Computed values

formula & case & method & remark & result \\
\hline
amorphous In-Ga-Zn oxide (In:Ga:Zn = 3:2:1) & O atom (bonded to 3 In and 1 Ga at 1.86 to 2.60 Å), defect-free, quenched sample 8 & DFT-r2SCAN & such values missed their lab check; a learned potential made the glass & quadrupole coupling C_Q of ¹⁷O -3.76 MHz; field-gradient asymmetry η 0.61 \\
amorphous GaZnO_x (Ga/Zn = 1/1) & O atom (bonded to 2 Ga and 2 Zn; 2.60 Å from the defect) at an O vacancy (charge +2; the missing O was bonded to 2 Ga and 2 Zn; nearest metals Ga at 2.2 Å, Zn at 2.4 Å, Zn at 2.5 Å, Ga at 2.6 Å and Ga at 3.2 Å) & LAK on r²SCAN geometries & such values missed their lab check; a learned potential made the glass & quadrupole coupling C_Q of ¹⁷O 2.68 MHz \\
amorphous indium gallium zinc oxide with an atomic ratio of In:Ga:Zn = 1:2:1 & O atom (bonded to 1 In, 2 Ga and 1 Zn; 3.71 Å from the defect) at an O vacancy with one H 3.9 Å away (charge -1; as H on metal; the missing O was bonded to 1 In, 2 Ga and 1 Zn; the metals nearest to the vacant site are Ga at 1.8 Å, In at 2.0 Å, In at 2.2 Å, Zn at 2.5 Å and In at 3.2 Å) & LAK on r²SCAN geometries & such values missed their lab check; a learned potential made the glass; the structure isn't a minimum in HSE06; metals trap two of the electrons, and in HSE06 such forms are almost never as stable as charge +1 & quadrupole coupling C_Q of ¹⁷O 4.04 MHz \\
amorphous InZnO_x (In/Zn = 2/1) & O atom (bonded to 4 In at 2.13 to 2.42 Å), pristine, quenched model 8 & HSE06 on r²SCAN geometries & such values missed their lab check; a learned potential made the glass & quadrupole coupling C_Q of ¹⁷O 2.00 MHz \\